Computed values

Within LDA, HfTa2Te8Zr in P2/m (uniaxially strained by +2.4% along [010], zero transverse strain) is found to have a computed bandgap energy of 0.00 eV.